Simulation summary

Ag1 K1 N2 S6 (space group R3m) by SOGGA → computed band gap 0.00 eV
Au1 P1 S2 (space group Pm), +1% equibiaxial strain in (100) by r²SCAN+D3(BJ) (remark: without LO-TO splitting) → maximum zone-center phonon frequency (no LO-TO splitting) 589 cm-1